DFT results

compound; space group; system; theory; remark; result
(0001) face of ruthenium with 25% of its hcp hollows filled by oxygen in a 2×2 superstructure; -; "surface Ru atom (bonded to 9 Ru, and to N of the adsorbate; 1.1 Å below the adsorbate-free surface's top heavy atom; one of 2 alike) beside intact adsorbed Zr(NMe2)4, adsorption density 0.99 nm⁻²"; r²SCAN on r²SCAN+rVV10 geometries; -; "ground-state partial charge on Ru from Bader analysis 0.17 e; final-state partial charge on Ru from Bader analysis, including the charge of the core hole -0.14 e"
amorphous InGaZnO4; -; "In atom (bonded to 5 O; to 6 O without the defect; 2.81 Å from the defect) at an O vacancy holding one H (charge -1; as H on metal; the missing O was bonded to 1 In, 1 Ga and 1 Zn; nearest metals In at 1.5 Å, Ga at 1.6 Å, Ga at 2.6 Å, Ga at 3.5 Å and Ga at 3.6 Å)"; r²SCAN; "not checked against measurements; a learned potential made the glass; the structure isn't a minimum in HSE06; metals trap two of the electrons, and in HSE06 such forms are almost never as stable as charge +1; without the cell's charged background, about 0.2 eV higher per unit of positive charge; with the core hole its sign may differ"; "initial-state In 1s core-level shift (CLS) from the mean In binding energy in the defect-free film 0.36 eV; initial-state In 1s core-level shift (CLS) from the same atom's binding energy in the pristine structure 0.32 eV"
amorphous indium gallium oxide with an atomic In:Ga ratio of 1:1; -; "In atom (bonded to 6 O; 3.81 Å from the defect) at an O vacancy (charge +2; the missing O was bonded to 2 In and 1 Ga; nearest metals In at 2.1 Å, In at 2.4 Å, Ga at 2.6 Å, Ga at 3.6 Å and In at 3.7 Å)"; HSE06 on r²SCAN geometries; "such values missed their lab check, which had only other elements; a learned potential made the glass; includes a lasting rearrangement of the glass"; ¹¹⁵In quadrupole coupling C_Q (eQV_zz/h) -293 MHz
dehydrated amorphous SiO2 with strained, exposed Si sites and 1.4 free OH/nm²; -; Hf atom (bonded to 4 Cl, and to O of the surface) of intact adsorbed HfCl4, adsorption density 0.69 nm⁻²; r²SCAN on r²SCAN+rVV10 geometries; "one small patch, and a learned potential made the glass; the surface is metastable, as it has a lower form; at best metastable, as a reacted form is lower"; "ground-state partial charge on Hf from Bader analysis 2.40 e; final-state partial charge on Hf from Bader analysis, including the charge of the core hole 2.40 e; ΔN_Bader of the adsorbate (core-hole state minus ground state, overestimates charge transfer) 0.12"
pristine Si(100) in the p(2×2) buckled-dimer reconstruction after an uptake of 0.8 HCl nm⁻²; -; recoil ejection of SiCl from the surface, outward momentum normal to the surface imparted to the entire SiCl moiety, attached via 3 Si–Si bonds with its Si lying 1.94 Å beneath the topmost atom, 1.18 nm² simulation cell, 0 K; r²SCAN molecular dynamics; "this method missed its lab check on differences between elements' cohesive energies; the threshold for a recoil of one of its atoms alone could be quite different"; "recoil energy threshold 8.94 eV; threshold recoil energy divided by the unrelaxed removal energy 1.41"
MgO; -; point defect Co_Mg, ground-state configuration in each charge state; HSE; "the spin is unsure; not checked against measurements"; isotropic elastic dipole in charge state +1 with the Fermi level at the VBM (positive for lattice expansion) -3.9 eV
gas-phase dissociative electron attachment e⁻ + ReO(OMe) → ReO⁻ + OCH3; -; -; ωB97M-V//ωB97X-D3(BJ); not checked against measurements; 0 K thermochemical threshold energy 3.00 eV
zincblende SiGe; -; point defect N_Si, chemically ordered alloy, total spin moment of 1 μ_B in the 0 charge state and 0 μ_B in the -1 charge state, with the -1 state in a metastable geometry; r²SCAN; "the same atoms are lower as another defect; from an extrapolated curve; such barriers missed their lab check, and real ones can be far lower"; classical activation energy for hole capture at charge -1, from the CC diagram 2.19 eV
reaction NbH3Cp2(g) + 8 SiH3Cl(g) → NbSi2(s) + 2 cyclo[CH(SiH3)CHCHCHCH](g) + 4 SiCl2(g) + 21/2 H2(g); -; -; r²SCAN+rVV10//rev-vdW-DF2; this method missed its lab check, putting depositions too far uphill; "ΔE_el for the reaction 6.12 eV; reaction free energy at 200 °C with each gas at 1 bar 1.15 eV; reaction free energy at 300 °C with each gas at 1 bar 0.23 eV; reaction free energy at 400 °C with each gas at 1 bar -0.71 eV"
SiMe3(OMe) adsorbed on bare Mo(110); -; coverage 0.89 per nm², intact; RPA@PBEsol//r²SCAN+rVV10; not checked against measurements; E_slab+ads − E_slab − E_ads,free -0.64 eV
4H-SiC; -; V_C-V_Si complex, 4H polytype, charge +1, spin 3/2, on the hexagonal site of C and the hexagonal site of Si, about C3v symmetry, nucleus: Si with 4 C at 1.85 to 1.89 Å, 1.85 Å from the atom with the most spin, mean of 3 alike; HSE; "a state with opposed spins is lower; not HSE06's ground state"; "integrated spin magnetization in the atom's Voronoi volume 0.008 electrons; s contribution to the site's PAW-sphere spin magnetisation -0.004 electrons; atomic p spin population ρ_p (PAW sphere) -0.008 electrons; d-projected spin magnetization within the atom's PAW sphere 0.011 electrons"
CH3N(C)CH2CNCH(ads) → CH3N(C)CH2CNC(ads) + H(ads) on the Ni(111) surface; -; -; optB88-vdW//rev-vdW-DF2; the same calculation in rev-vdW-DF2 missed its lab check; barrier height from the adsorbed reactant to the transition state 0.54 eV
AlN; -; point defect Zr_Al, ground-state configuration in each charge state; r²SCAN; not checked against measurements; "trace of the relaxation volume tensor for q = -1, E_F at the VBM 11.0 Å³; relaxation volume in charge state -1 with the Fermi level at the conduction band minimum 4.3 Å³; gradient of formation energy against tensile biaxial strain, (001) plane, charge -1, p-type limit (E_F at VBM) -401 meV/%; first derivative of the defect formation energy with respect to tensile strain, [100] uniaxial stress, q = -1, Fermi level pinned at the top of the valence band -143 meV/%"
m-HfO2 (-111) slab in vacuum (P21/c, 5 cation layers); -; O-to-N exchange at 3:2, 1× per face per 44 Å² cell; r²SCAN+rVV10; "not checked against measurements; the k-mesh can miss a band edge"; "average ionization potential of the two surfaces 5.90 eV; mean electron affinity of the two faces 2.38 eV; calculated band gap E_g (counting any surface states) 3.5 eV"
tetragonal rutile SnO2; -; point defect V_O, ground-state configuration in each charge state; r²SCAN; not checked against measurements; "(+/0) CTL above the VBM 1.53 eV; pressure derivative of the (+1/0) level position above the valence-band maximum -4 meV/GPa; pressure coefficient of E_C − ε(+1/0) 57 meV/GPa"
cubic Rh3HfB; Pm-3m, cubic; r2SCAN-relaxed structure; GGA-PBEsol; "its Fermi surface is small, so slight doping could change this greatly; it has a gap, or nearly one, in some functional, so may be no metal"; "Sharvin conductance per unit area through the (001) plane 0.0141 ×10¹⁵ S/m²; Sharvin conductance per unit area through the (110) plane 0.0139 ×10¹⁵ S/m²; Sharvin conductance per unit area through the (111) plane 0.0138 ×10¹⁵ S/m²"
a parallel bilayer of WSe2 in AbA BcB stacking; -; under a vertical pressure of 2 GPa, sites lettered from the bottom, anions in capitals; rev-vdW-DF2; not checked against measurements; "vacuum-aligned VBM (upper-side vacuum) -5.126 eV; CBM energy referenced to the top-surface vacuum level -3.924 eV"
SiH2Cl2* decomposition to SiHCl2* + H* over Ni/Si-terminated NiSi(111) with 2.6 atoms/nm² of predeposited silicon; -; surface cell area 1.16 nm²; optB88-vdW//rev-vdW-DF2; not checked against measurements; ΔE of reaction with adsorbates at infinite separation -0.66 eV
gas-phase dissociative electron attachment e⁻ + Ta(NtBu)(NH2) → Ta(NtBu)⁻ + NH2; -; -; B2GP-PLYP-D3(BJ)//ωB97X-D3(BJ); "not checked against measurements; spin-contaminated"; 0 K thermochemical threshold energy 3.80 eV
wurtzite AlN(0001) capacitor with short-circuited Pd(111) electrodes; -; t_FE = 8 cation layers, Pd (FCC) strained to match the FE, single domain, abrupt metal/FE interfaces; TASK on r²SCAN+rVV10 geometries; "the same calculation in r2SCAN+rVV10 missed its lab check; includes any change in the interface's bonding"; n-type Schottky barrier for P away from the electrode relative to P toward it 0.43 eV
perovskite SrTiO3 with 1 In for Ti and 1 F for O in 8 formula units; -; lowest arrangement found, stress-free, space group P1, pseudocubic axes a ≤ b ≤ c; PBEsol on r²SCAN+rVV10 geometries; not checked against measurements; "avg. F Born effective charge (BEC, aa component) -1.35 e; ⟨Z*_bb⟩ of F -1.38 e; mean F Born charge Z* parallel to the c axis -2.36 e"
amorphous Ga2O3 after uptake of one water molecule (molecular, or dissociative to give two OH); -; at a site beside a void where it rests at charge 0 as two hydroxyls, with O bonded to Ga at 1.93 Å, Ga at 2.07 Å, Ga at 2.23 Å, and O bonded to Ga at 1.98 Å, Ga at 2.05 Å; r²SCAN; "a learned potential made the glass; not checked against measurements, and a related check on crystals missed; one site in one model"; energy of two hydroxyls relative to the intact molecule -0.29 eV
aqueous cleavage of the Zn-O bond of Zn(OH)(H2O)2-OZn(OH)(H2O)2 (a cluster model of an oxide of In, Ga, Zn or Sn, such as IGZO or ITO) by two HF; -; with 3 extra waters treated explicitly, 1 mol L⁻¹ preassembled etchant, metal first coordinates the incoming group; LC-ωPBE-D3(BJ)/SMD//B3LYP-D4; "this method missed its lab check; includes the metal's uptake of water; the metal may hold too few waters; forms with a further bridge, which can be much lower, were left out"; "relative Gibbs energy of the pre-reactive complex (25 °C, separated reactants as zero) -62.0 kJ/mol; ΔG_TS1 relative to the sum of the isolated reactants (Zn–F bond making, T = 25 °C) -43.0 kJ/mol; relative Gibbs energy of intermediate 1 (bond intact, new group other than H2O on the metal center, 25 °C, separated reactants = 0) -66.0 kJ/mol; G(TS2) − G(separated reactants) for H transfer at 25 °C -39.7 kJ/mol; relative free energy of the bond-intact second intermediate bearing a new non-aqua ligand on the metal (25 °C, sum of isolated reactants set to zero) -40.6 kJ/mol; Gibbs free energy change from the isolated reactants to transition state 3 (zinc–oxygen bond scission) at 25 °C -28.5 kJ/mol"
amorphous Si3N4 with surface densities of 4.3 NH2 and 4.3 NH per nm²; -; "reaction [C2H2N3]* + HfCl4 → Cl* + [C2H2N3]HfCl3 at a full inhibitor layer of 1,2,4-triazole (bound by triazole + NH2* → C2H2N3* + NH3; 3.4 per nm²), less one molecule per cell,, 1.16 nm² periodic slab, gas held at 10 Pa"; transition-state theory on optB88-vdW//r²SCAN+rVV10; "not checked against measurements; its edge-sharing tetrahedra may be unusually reactive; one patch of a glass that a learned potential made; the slab has a lower form; with estimated vibrations"; "E_a for desorption of the gaseous product (Arrhenius, 250 °C) 0.92 eV; log10 k_des (k_des in s⁻¹) for the gaseous product at 250 °C 9.2"